First-principles data

## HBr adsorbed on amorphous SiO2 with 4.1 OH per nm², coverage 0.69 per nm², intact
r2SCAN+rVV10 results
remark: one small patch, and a learned potential made the glass; the surface is metastable, as it has a lower form
min. d(H···O), H-bond with the adsorbed molecule's Br-H as the donor: 1.60 angstrom
largest change in bromine-hydrogen bond length on adsorption: 0.076 angstrom

## H2S/α-Al2O3(0001), hydroxylated (terminal OH: 5.1 nm⁻², bridging OH: 5.1 nm⁻²), undissociated, 0.73 molecules/nm²
r2SCAN+rVV10 results
min. d(H···O), H-bond with the adsorbed molecule's S-H as the donor: 1.96 angstrom
largest change in sulfur-hydrogen bond length on adsorption: 0.018 angstrom